Simulation summary

RbLiCdSeS [No. 20] by DFT-PBEsol => CBM effective mass 0.20 m₀
InGa4AlP6 [No. 156] by DFT (LDA) => CBM effective mass 0.18 m₀